According to revPBE, AlMoCo6 (space group P-6m2) has a density of states within about 0.2 eV of the Fermi energy of 1.129 states/eV per atom, a spin polarization near EF of -65.96 % and a max. atomic spin moment ms of 1.059 Bohr magnetons.
At the DFT (PBEsol) level, NaLiNbSe2 (space group P3m1) shows a density of states within about 0.2 eV of the Fermi energy of 0.448 states/eV per atom.